Au₅Sc₃ in P6̄2m, No. 189 was studied in r²SCAN, where its calculated band gap with spin-orbit coupling equals 0.00 eV.
Within r²SCAN, ThNi5 in P6/mmm is found to have a calculated band gap with spin-orbit coupling of 0.00 eV. As measured, it has a band gap of 0 eV (Haucke compound, a metal, no gap).